| compound | symmetry | case | theory | remark | result |
|---|---|---|---|---|---|
| L12 Ni3Fe | - | substitutional Pb on the Ni site, 1 out of 24 | PET-OMat-S (machine-learned potential) | - | substitution energy E_sub 2.1 eV |
| ordered InP0.5As0.5 | #26 | - | LAK | doubtful: it includes the strain energy of another functional's geometry | formation energy from the elements -0.4 eV/atom |
| Ba2V3O9 | #4 | substitutional Hf on the vanadium site (site 3 of 3), 1 out of 6 | PBEsol | doubtful: differences from other cells or methods may come from unequal k-meshes, smearings or other settings | maximum atom-resolved spin moment 0.765 μ_B |
| ZrIrCo4 | #216 | substitutional Rh on the Co site, 1 out of 16 | r2SCAN | doubtful: it includes the strain energy of another functional's geometry | substitution energy E_sub 0.0 eV |